First-principles data

Task: estimate the DFT-HSE06 result for lead tin sulfide (Pb4SnS5) in C2/m, #12.
Answer: calculated direct band gap 0.589 eV

Q: What does PET-MAD-S 1.6 (machine-learned potential) give for a (110)-oriented surface of intermetallic TaPtCuZn in F-43m, #216 (13.0 Å film)?
A: The surface formation energy is 1.90 J m⁻².